First-principles data

crystal	system	functional	remark	reaction energy without zero-point or thermal corrections [eV]	reaction Gibbs energy at 200 °C with all gaseous species at partial pressures of 1 bar [eV]	reaction Gibbs energy at 300 °C with all gaseous species at partial pressures of 1 bar [eV]	reaction Gibbs energy at 400 °C with all gaseous species at partial pressures of 1 bar [eV]
Mo(PF3)6(g) + 12 NH3(g) → Mo(s) + 6 N2(g) + 6 PH3(g) + 18 HF(g)	-	RPBE//rev-vdW-DF2	this method missed its lab check, putting depositions too far uphill	17.59	3.01	0.50	-2.02
reaction Ni(CH2CHCH2)2(g) + Si2H6(g) → NiSi2(s) + CH3CHCH2(g) + CH2CCH2(g) + 3 H2(g)	-	r²SCAN+rVV10//rev-vdW-DF2	this method missed its lab check, putting depositions too far uphill	-1.26	-3.16	-3.52	-3.89
ruthenium deposition via RuCl4(g) → Ru(s) + 2 Cl2(g)	-	optB88-vdW//rev-vdW-DF2	this method missed its lab check, putting depositions too far uphill	1.71	1.19	1.09	1.00
the reaction TiCl4(g) + 2 SiCl4(g) + 6 H2(g) → TiSi2(s) + 12 HCl(g)	-	RPBE//rev-vdW-DF2	this method missed its lab check, putting depositions too far uphill	8.60	6.33	5.85	5.38
reaction Rh(EtCp)(cod)(g) + 15 HCOOH(g) → Rh(s) + 30 CO(g) + 51/2 H2(g)	cod: 1,5-cyclooctadiene	rev-vdW-DF2	this method missed its lab check, putting depositions too far uphill	38.03	5.03	-0.47	-6.00
reaction Mo(CO)6(g) + Si2Cl6(g) + 3 H2(g) → MoSi2(s) + 6 CO(g) + 6 HCl(g)	-	optB88-vdW//rev-vdW-DF2	this method missed its lab check, putting depositions too far uphill	8.60	3.44	2.43	1.45
reaction 1/2 [CoCl2]2(g) + 5/2 SiH3N(CH3)2(g) → CoSi2(s) + 1/2 SiCl4(g) + 5/2 HN(CH3)2(g) + 5/2 H2(g)	-	r²SCAN+rVV10//rev-vdW-DF2	this method missed its lab check, putting depositions too far uphill	-2.84	-3.79	-4.00	-4.21
reaction 2 Ru(dmbd)(CO)3(g) + 3 SiCl4(g) + 4 H2(g) → Ru2Si3(s) + 4 CH3CCH(g) + 6 CO(g) + 12 HCl(g)	dmbd: 2,3-dimethylbutadiene	RPBE//rev-vdW-DF2	this method missed its lab check, putting depositions too far uphill	17.06	6.38	4.37	2.38
reaction 3 Ir(EtCp)(cod)(g) + 10 SiH3Cl(g) → Ir3Si5(s) + 3 cyclo[C(CHCH3)CHCHCHCH](g) + 3 CHCCCH(g) + 5 SiCl2(g) + 6 C2H2(g) + 51/2 H2(g)	cod: 1,5-cyclooctadiene	rev-vdW-DF2	this method missed its lab check, putting depositions too far uphill	33.00	8.72	4.48	0.19
reaction Ir(CH2CHCHCH2)Cp(g) + 18 H2O(g) → Ir(s) + 9 CO2(g) + 47/2 H2(g)	-	RPBE//rev-vdW-DF2	this method missed its lab check, putting depositions too far uphill	5.95	-4.87	-6.28	-7.75
reaction 3/2 Al(C2H5)3(g) + 1/2 [RhCl(CO)2]2(g) → RhAl(s) + 1/2 Al(C2H5)Cl2(g) + 2 C2H4(g) + 2 C2H6(g) + 2 CO(g)	-	RPBE//rev-vdW-DF2	this method missed its lab check, putting depositions too far uphill	-1.65	-4.62	-5.20	-5.75
the reaction 2 Al(CH3CH(CH2)CH3)3(g) + Ir(C2H4)2Cp(g) → IrAl(s) + AlCp(g) + 6 CH3C(CH2)CH3(g) + 2 C2H4(g) + 3 H2(g)	-	optB88-vdW//rev-vdW-DF2	this method missed its lab check, putting depositions too far uphill	3.02	-4.35	-5.67	-7.00
reaction Co(CO)3(NO)(g) + 5/2 H2(g) → Co(s) + 3 CO(g) + NH3(g) + H2O(g)	-	optB88-vdW//rev-vdW-DF2	this method missed its lab check, putting depositions too far uphill	-0.34	-1.22	-1.46	-1.70
the reaction TaCp(CO)4(g) + 3 Al(CH3)3(g) + 28/11 H2(g) → Al3Ta(s) + CpH(g) + 27/22 C2H4(g) + 4 CO(g) + 72/11 CH4(g)	-	optB88-vdW//rev-vdW-DF2	this method missed its lab check, putting depositions too far uphill	0.09	-2.90	-3.57	-4.20
the reaction Ir(s) + O2(g) → IrO2(s)	-	rev-vdW-DF2	not checked against measurements	-2.81	-1.81	-1.61	-1.41
reaction Mo3Si(s) + MoO2Br2(g) → MoBr2(s) + SiO2(s) + 3 Mo(s)	-	RPBE//rev-vdW-DF2	this method missed its lab check, putting depositions too far uphill	-2.05	-0.83	-0.59	-0.36
reaction Ni(dmap)2(g) + SiH3N(CH3)2(g) → NiSi(s) + 2 CH3N(CH3)CH2C(CH3)O(g) + CH3NCH2(g) + 3 H2(g)	dmap: 1-dimethylamino-2-propoxide	RPBE//rev-vdW-DF2	this method missed its lab check, putting depositions too far uphill	0.42	-3.18	-3.81	-4.45
reaction 2 Al(CH3CH(CH2)CH3)3(g) + NiCp(NO)(g) → NiAl(s) + AlCp(g) + 6 CH3C(CH2)CH3(g) + 3 H2(g) + NO(g)	-	RPBE//rev-vdW-DF2	this method missed its lab check, putting depositions too far uphill	3.20	-3.38	-4.56	-5.74
the reaction Rh(C2H4)2Cp(g) + 3/2 SiH2Cl2(g) → RhSi(s) + CpH(g) + 1/2 SiCl2(g) + 2 C2H4(g) + 2 HCl(g)	-	optB88-vdW//rev-vdW-DF2	this method missed its lab check, putting depositions too far uphill	0.96	-1.21	-1.64	-2.06